Computed values

Task: estimate the r²SCAN result for ordered Hf0.25Ti0.75Si (Pm, #6).
Answer: density of states within about 0.2 eV of the Fermi energy 0.256 states/eV per atom

Q: What does MACE-MPA-0 (machine-learned potential) give for MnNbSi2 (P21)?
A: The VRH shear modulus G is 71.04 GPa and the Young's modulus (Voigt–Reuss–Hill average) is 183.7 GPa.

Task: estimate the GGA-PBE result for cubic zinc hexafluorozirconate (in the NiZrF6 lattice).
Answer: mean NN distance 2.014 Å and mean Zn-site bond distance (CN = 6) 2.026 Å

Q: What does GGA-PBE give for Mn6AgAlC2 (P4/mmm, #123)?
A: The density of states within about 0.2 eV of the Fermi energy is 0.651 states/eV per atom, the degree of spin polarisation around E_F is -13.62 % and the max. atomic spin moment m_s is 3.015 Bohr magnetons.

Q: What does GFN1-xTB (tight binding) give for a nanosheet of WSSe (both in-plane lattice constants changed by -1.5%)?
A: The lowest optical phonon frequency at Γ (imaginary shown as negative) is 215.4 cm-1.

Task: estimate the LDA result for Ta2WMoSe8 (Pmm2) (+1.2% biaxial strain in the (010) plane).
Answer: calculated E_gap 0.00 eV

Q: What does HSE06@PBE give for Hf3SiO8 (P2/m, #10) (under 8 GPa pressure)?
A: The calculated minimum vertical band gap is 4.988 eV.

Task: estimate the r²SCAN result for copper(I) sulfide (Cu2S) (P43212, #96) (uniaxially strained by -0.5% along [110]).
Answer: electron band mass 0.28 mₑ

Task: estimate the PET-OMAD-S (machine-learned potential) result for CaCu5 (P6/mmm).
Answer: enthalpy of formation -0.11 eV per atom

Task: estimate the LDA result for Nb (Im-3m).
Answer: density of states within about 0.2 eV of the Fermi energy 1.442 states/eV per atom and mean Fermi speed 5.873 10⁵ m/s

Task: estimate the GGA-PBE result for ZrAgZnC2 (I-4m2) (-2.4% biaxial strain in the (001) plane).
Answer: cell length a 3.960 Å, length of lattice vector c 11.84 Å, mass density 5.163 g/cm³, mean NN distance 2.118 Å, minimum first-shell coordination distance d_min of C 2.089 Å and distance from carbon to the furthest atom in its first coordination sphere 2.163 Å

Q: What does GGA-PBEsol give for Rh5B4 (P63/mmc, #194) (uniaxially strained by +2% along [11-20])?
A: The cell length a is 3.324 Å, the length of lattice vector c is 19.82 Å, the mass density is 9.661 g/cm³, the mean NN distance is 2.108 Å, the minimum first-shell coordination distance d_min of Rh is 2.063 Å and the distance from rhodium to the furthest atom in its first coordination sphere is 2.301 Å.
In experiments on unstrained Rh5B4 (hexagonal, P63/mmc), a = 3.306, c = 20.394 Å and the density is 9.6 g/cm³ (theoretical density).

Q: What does PET-OMAD-S (machine-learned potential) give for Hf2Si2PI (P4mm, #99)?
A: The VRH shear modulus G is 44.24 GPa, the Young's modulus (Voigt–Reuss–Hill average) is 106.1 GPa, the elastic stiffness c11 is 203.2 GPa, the elastic stiffness c12 is 65.88 GPa, the elastic stiffness c13 is 30.08 GPa and the elastic stiffness c33 is 40.70 GPa.

Q: What does r²SCAN give for shcherbinaite (vanadium pentoxide)?
A: The distance from vanadium to the furthest atom in its first coordination sphere is 2.031 Å.

Q: What does GGA-PBEsol give for Ga3P2As (Imm2, #44)?
A: The speed of sound (shear waves, polycrystal) is 3.297 km/s and the θ_D from elastic constants is 395.2 K.

Task: estimate the RPBE result for a nanosheet of indium(I) chloride (InCl) (in the InBr lattice).
Answer: conduction band minimum below the vacuum level 2.25 eV